## amorphous InGaZnO$_{4}$ quenched at 270 K/ps, In atom (bonded to 5 O at 2.10 to 2.20 Å), non-defective cell, melt-quench realization 1
LAK on r2SCAN geometries results
remark: such values missed their lab check, which had only other elements; a learned potential made the glass
quadrupole coupling C_Q of ¹¹⁵In: 231 MHz

## amorphous In2O3, In atom (bonded to 6 O; to 5 O without the defect; 2.79 Å from the defect) at interstitial H (charge -1; as a hydroxyl; nearest metals In at 2.5 Å, In at 2.5 Å, In at 2.6 Å, In at 2.8 Å and In at 2.8 Å)
LAK on r2SCAN geometries results
remark: such values missed their lab check, which had only other elements; a learned potential made the glass; it may ionize in a larger cell; metals trap two of the electrons, and in HSE06 such forms are almost never as stable as charge +1; includes a lasting rearrangement of the glass
quadrupole coupling C_Q of ¹¹⁵In: 341 MHz

## amorphous oxide with a metal composition of In:Ga:Zn = 3:1:2, In atom (bonded to 5 O at 2.06 to 2.26 Å), non-defective cell, melt-quench realization 6
r²SCAN results
remark: such values missed their lab check, which had only other elements; a learned potential made the glass
quadrupole coupling C_Q of ¹¹⁵In: -330 MHz
field-gradient asymmetry η: 0.23

## amorphous In-Ga-Zn oxide (In:Ga:Zn = 4:1:1), In atom (bonded to 6 O; 3.63 Å from the defect) at interstitial H (charge +1; as a hydroxyl; nearest metals In at 2.6 Å, In at 2.6 Å, In at 2.7 Å, In at 3.2 Å and In at 3.5 Å)
HSE06 on r2SCAN geometries results
remark: such values missed their lab check, which had only other elements; a learned potential made the glass; the structure isn't a minimum in HSE06
quadrupole coupling C_Q of ¹¹⁵In: 168 MHz